* hydrogen as an impurity at the asymmetrical 52.2° (3 -4 0)//(2 -11 10) boundary (Σ = 75) in b.c.c. molybdenum, lowest arrangement found, 1.34 solute atoms per nm²: RPBE (remark: not checked against measurements) E_seg relative to the most stable site in bulk Mo, averaged per solute atom (negative if bound) -0.86 eV